{"compound": "gaseous TaOCl3", "system": "name: trichlorooxotantalum", "method": "binary-encounter-Bethe (BEB) theory on Hartree-Fock orbitals with an ωB97M-V threshold", "remark": "not checked against measurements; Hartree-Fock's electronic state may differ from DFT's", "Maxwell-averaged electron ionisation rate coefficient ⟨σv⟩ at T_e = 2 eV [m³/s]": 1.5e-16, "Maxwell-averaged electron ionisation rate coefficient ⟨σv⟩ at T_e = 3 eV [m³/s]": 1.7e-15, "Maxwell-averaged electron ionisation rate coefficient ⟨σv⟩ at T_e = 5 eV [m³/s]": 1.4e-14, "Maxwell-averaged electron ionisation rate coefficient ⟨σv⟩ at T_e = 10 eV [m³/s]": 8.4e-14}
{"compound": "Cu2O(100) with a bridging OH density of 5.6 nm⁻², as a model of the native oxide on Cu", "system": "inhibitor layer of aniline (bound by aniline + OH* → C6H6N* + H2O), 1.43 nm² cell", "method": "optB88-vdW//r2SCAN+rVV10", "remark": "r2SCAN+rVV10 missed its lab check on layers' densities and losses", "ΔE_rxn per added molecule, 4.2 → 4.9 nm⁻² [eV]": 0.18}
{"compound": "electron-attachment-induced cleavage of vapor-phase TaF2(NH2) into neutral TaF(NH2) and the atomic fluorine anion", "method": "r2SCAN-D4//ωB97X-D3(BJ)", "remark": "not checked against measurements; a ground state's spin is unsure", "0 K thermochemical threshold energy [eV]": 3.22}
{"compound": "aqueous conversion of [Mn(C2H6O7P2)(H2O)4] (octahedral, sextet, ligand bound by 2 phosphoryl O, protonated at alcohol O and phosphoryl O ×2) to [Mn(C2H6O7P2)(H2O)3] (trigonal bipyramidal, sextet, ligand bound by 2 phosphoryl O, protonated at alcohol O and phosphoryl O ×2)", "system": "balanced by liquid water; ligand, in any protonation state: 1-hydroxyethane-1,1-diphosphonate", "method": "LC-ωPBE-D3(BJ)/SMD//B3LYP-D4 with no outer waters", "remark": "not checked against measurements", "standard Gibbs energy difference (products − reactants) at 25 °C [kJ/mol]": 5.1}
{"compound": "Cl-covered Si(001)-2×1", "system": "band of the Ge-Cl stretch of Cl bonded to Ge (one mode per cell) at the reacting site before the step H(g) + Cl* → HCl(g) (at a surface Ge atom next to Ge), 2.4 nm² cell", "method": "DFT (PBEsol)", "remark": "not checked against measurements", "integrated IR absorption intensity per cell, polarised along the surface normal [km/mol]": 7.5}
{"compound": "α-Si3N4", "system": "Mn interstitial, with the pure elements as reservoirs", "method": "rev-vdW-DF2 with HSE06 band edges", "remark": "a lower state may be missing; not checked against measurements", "defect formation energy E^f for a mid-gap Fermi level [eV]": 3.31, "most stable charge state with the Fermi level at midgap [e]": 1}
{"compound": "substitutional gold on an titanium site in a-Ti42Si8N50", "system": "mean over sites", "method": "RPBE on r2SCAN geometries", "remark": "not checked against measurements; a learned potential made the glass; some hops don't start from their lowest state; sites were chosen for an easy hop of the host's atom", "barrier to jump into a neighbouring Ti vacancy [eV]": 0.51}
{"compound": "pristine TiN(100) compared to amorphous Si3N4 bearing NH2 (4.3 nm⁻²) and NH (4.3 nm⁻²)", "system": "initial uptake of (2,4-dimethylpentadienyl)(ethylcyclopentadienyl)ruthenium after the inhibitor bis(dimethylamino)dimethylsilane (100 Pa; a full layer wherever it stays), precursor at 10 Pa", "method": "transition-state theory on rev-vdW-DF2//r2SCAN+rVV10 (no better than guessing on published processes)", "remark": "this method missed its lab check on sticking probabilities; first steps on ideal surfaces, not a film's selectivity; one patch of a glass that a learned potential made; the limits are for a further step that takes 1 s or no time; the slab has a lower form; this approach missed its lab check on selectivity; uptake on Si3N4 may be too low; uptake on TiN(100) may be too low", "lower-bound estimate of the decadic logarithm of the uptake-rate ratio of TiN(100) to Si3N4 at 150 °C": 0.1, "lower-bound estimate of the decadic logarithm of the uptake-rate ratio of TiN(100) to Si3N4 at 250 °C": 3.3, "lower-bound estimate of the decadic logarithm of the uptake-rate ratio of TiN(100) to Si3N4 at 350 °C": 1.1, "upper estimate of the log10 relative uptake rate, TiN (100) versus Si3N4, at 150 °C": 10.7, "upper estimate of the log10 relative uptake rate, TiN (100) versus Si3N4, at 250 °C": 7.4, "upper estimate of the log10 relative uptake rate, TiN (100) versus Si3N4, at 350 °C": 5.2}
{"compound": "In2O3 in the amorphous phase", "system": "In atom (bonded to 6 O; 3.91 Å from the defect) at interstitial H (charge +1; as a hydroxyl; nearest metals In at 2.6 Å, In at 2.8 Å, In at 2.9 Å, In at 3.2 Å and In at 3.3 Å)", "method": "r2SCAN meta-GGA", "remark": "not checked against measurements; a learned potential made the glass; without the cell's charged background, about 0.2 eV higher per unit of positive charge; with the core hole its sign may differ", "initial-state ΔBE(In 1s) vs. the In mean in the defect-free film [eV]": -0.43, "change in the atom's initial-state In 1s binding energy on introducing the defect [eV]": 0.02}
{"compound": "amorphous In-Ga-Zn-O (In:Ga:Zn = 2:1:2)", "system": "In atom (bonded to 5 O at 2.09 to 2.15 Å), defect-free, quenched sample 4", "method": "r2SCAN meta-GGA", "remark": "such values missed their lab check, which had only other elements; a learned potential made the glass", "¹¹⁵In quadrupole coupling C_Q (eQV_zz/h) [MHz]": 195, "quadrupolar asymmetry": 0.30}
{"compound": "free pair of neutral niobium and platinum atoms", "system": "lowest electronic state found, head-on collision, by centre-of-mass energy", "method": "scalar-relativistic CCSD(T)", "remark": "not checked against measurements", "internuclear separation at closest approach for E = 300 eV [Å]": 0.957, "internuclear separation at closest approach for E = 1000 eV [Å]": 0.725}
{"compound": "wurtzite AlN", "space_group": "P63mc", "system": "Ta on Al's site, charge +2, no free-carrier scattering, 1e20 defects/cm³, averaged over directions", "method": "r2SCAN + T-matrix and Boltzmann transport", "remark": "this method missed its lab check on dopants that give free carriers; the defect's scattering is probably a little low", "reduction in lattice thermal conductivity at 300 K [%]": 70, "defect-induced thermal resistivity at 300 K [m K/kW]": 6.7}
{"compound": "clean a-InGaZnO4 slab", "system": "O atom (bonded to H and O; donating an H bond to O) of intact adsorbed H2O2, coverage 0.86 per nm²", "method": "HSE06 ΔSCF on r2SCAN+rVV10 geometries", "remark": "its lab check passed, but had no case like this; one small patch, and a learned potential made the glass; at best metastable, as a reacted form is lower; less sure, as electrons probably drifted into a level that the hole pulls down", "O 1s BE (vs. E_vac of the adsorbate-free surface, one-point calibration to experiment) [eV]": 538.94, "ΔE_B(O 1s) relative to the substrate line [eV]": 2.89}
{"compound": "Cl interstitial in amorphous In-Ga-O (In:Ga = 1:5)", "system": "at a site where it rests at charge -1 as a chloride ion, with Cl bonded to Ga at 2.33 Å, Ga at 2.67 Å, Fermi level at the conduction band minimum, against ½Cl2", "method": "HSE06 (relaxed in HSE06)", "remark": "a learned potential made the glass; not checked against measurements; one site in one model", "formation energy of the defect in the -1 charge state [eV]": -1.11}
{"compound": "the reaction C2H2* → 2 CH* on Si-terminated tetragonal WSi2(112)", "method": "harmonic transition-state theory on r2SCAN+rVV10//rev-vdW-DF2", "remark": "the same calculation in rev-vdW-DF2 missed its lab check on barriers; the surface itself rearranges", "log10 k_f(200 °C) in s⁻¹": 2.5, "log10 k_f(300 °C) in s⁻¹": 4.4, "log10 k_f(400 °C) in s⁻¹": 5.7, "log10 of the reverse rate constant in s⁻¹ at 300 °C, per site at unit coverages": -2.5, "log₁₀ of the surface reaction probability per collision from the gas phase at 300 °C": 0.0}
{"compound": "MgO with the sodium chloride structure", "system": "(111) film at -1% biaxial strain, space group R-3m, pseudocubic axes a ≤ b ≤ c, single domain at 0 K and fixed strain", "method": "r2SCAN+rVV10 with PBEsol's Born charges and ε∞", "remark": "not checked against measurements; r2SCAN+rVV10 misses the rise in permittivity seen in real (Be,Mg)O films", "mean static dielectric constant ε_0": 9.02, "out-of-plane ε(0)": 9.04, "ε_s along a": 9.02, "static permittivity in the b direction": 9.02, "static dielectric constant along c": 9.02}
{"compound": "amorphous In-Ga oxide (In:Ga = 1:2)", "system": "Ga atom (with a share of the trapped electrons; neighbours O at 1.87, 1.87 and 1.89 Å; nearest metal In at 2.49 Å; 1.61 Å from the defect) at an O vacancy (charge 0; the missing O was bonded to 1 In and 2 Ga; nearest metals Ga at 1.6 Å, Ga at 1.8 Å, In at 2.2 Å, Ga at 3.2 Å and Ga at 3.5 Å)", "method": "r2SCAN ΔSCF", "remark": "not checked against measurements; a learned potential made the glass", "Ga 2p binding energy relative to the average for gallium in the defect-free film [eV]": -0.01}
{"compound": "the gas-phase reaction AlH2(iBu) → AlH3 + Me2C=CH2", "method": "transition-state theory on r2SCAN-D4//PBE0-D3(BJ)", "remark": "not checked against measurements; the saddle lies below the separated products", "log10 of the high-pressure-limit unimolecular rate constant k∞ in s⁻¹ at 200 °C": 4.3, "log10 of the high-pressure-limit unimolecular rate constant k∞ in s⁻¹ at 300 °C": 5.8, "log10 of the high-pressure-limit unimolecular rate constant k∞ in s⁻¹ at 400 °C": 6.8}
{"compound": "zinc-blende-type Al0.67Sc0.33N alloyed with Ga at a cation fraction of 25%", "system": "stress-free, one quasi-random Al20Sc16Ga12N48 cell", "method": "r2SCAN meta-GGA", "remark": "not checked against measurements", "E − E_wz [meV per formula unit]": 84.7}
{"compound": "amorphous Ga-Zn-O with Ga:Zn = 1:2", "system": "O atom (neighbours Ga at 1.84 Å (which has 4 O), Zn at 1.96 Å (4 O), Zn at 2.01 Å (4 O); H at 2.17 Å; 2.17 Å from the defect) at interstitial H (charge 0; as H on metal; nearest metals Zn at 1.8 Å, Zn at 2.3 Å, Zn at 2.4 Å, Ga at 2.7 Å and Ga at 2.8 Å)", "method": "r2SCAN meta-GGA", "remark": "a learned potential made the glass; the structure isn't a minimum in HSE06; this form is never the stable one in HSE06", "¹⁷O a_iso [MHz]": -63.0, "smallest-magnitude ¹⁷O A-tensor principal component [MHz]": -30.0, "¹⁷O hyperfine tensor eigenvalue of second-largest magnitude [MHz]": -30.0, "largest-magnitude principal component of the oxygen-17 hyperfine interaction [MHz]": -129}
{"compound": "gas-phase reaction WO2(OiPr)2 → WO2H(OiPr) + Me2CO", "method": "transition-state theory on ωB97M(2)//PBE0-D3(BJ)", "remark": "not checked against measurements", "log10 of the high-pressure-limit unimolecular rate constant k∞ in s⁻¹ at 200 °C": -6.0, "log10 of the high-pressure-limit unimolecular rate constant k∞ in s⁻¹ at 300 °C": -2.6, "log10 of the high-pressure-limit unimolecular rate constant k∞ in s⁻¹ at 400 °C": -0.2}
{"compound": "gaseous AlMe2(SiH3)", "system": "name: dimethyl(silyl)aluminium", "method": "binary-encounter-Bethe (BEB) theory on Hartree-Fock orbitals with an ωB97M-V threshold", "remark": "not checked against measurements", "total electron ionization cross section at 10 eV [Å²]": 0.189, "total electron ionization cross section at 12 eV [Å²]": 0.780, "total electron ionization cross section at 15 eV [Å²]": 2.37, "total electron ionization cross section at 20 eV [Å²]": 5.95, "total electron ionization cross section at 30 eV [Å²]": 10.5, "total electron ionization cross section at 50 eV [Å²]": 13.5}
{"compound": "wurtzite ZnO", "space_group": "P63mc, No. 186", "system": "interstitial Na (Na_i) diffusion, path: the lowest for long-range travel within one plane, charge +1", "method": "r2SCAN meta-GGA", "remark": "a rival form or path lies close; not checked against measurements", "lowest principal value of the elastic dipole difference, saddle point minus orientation-averaged ground state (positive = expansive) [eV]": 1.5, "second-largest eigenvalue of the migration dipole tensor P_sad − ⟨P_gs⟩, ground state averaged over its orientations, positive sign for dilation [eV]": 1.7, "ΔP_max, largest principal elastic dipole of the transition state after subtracting the orientation-averaged ground-state dipole (positive for dilatation of the crystal) [eV]": 10.9}
{"compound": "wurtzite-structure AlN containing 25 at.% magnesium and 25 at.% silicon relative to total cations", "system": "stress-free, one quasi-random Al24Mg12Si12N48 cell", "method": "r2SCAN+rVV10", "remark": "this method missed its lab check", "high-frequency relative permittivity ε_∞ perpendicular to c": 4.25, "high-frequency dielectric constant parallel to the c axis": 4.42}